RPBE gives a vacancy on the aluminum sublattice in cubic Al2La (No. 227) (remark: the same calculation in r2SCAN missed its lab check on diffusion in compounds) an effective energy of formation of the defect at 300 °C, stoichiometric crystal of 1.28 eV.

GGA-PBEsol predicts that the Ti adatom on Si/Ti-terminated Mn5Si3-type Ti5Si3(0001) (ideal cut, lowest-energy termination) (remark: not checked against measurements; uses lower magnetic states in which it wasn't relaxed) has an E_f^eff at 300 °C (relative to stoichiometric bulk) of 0.16 eV.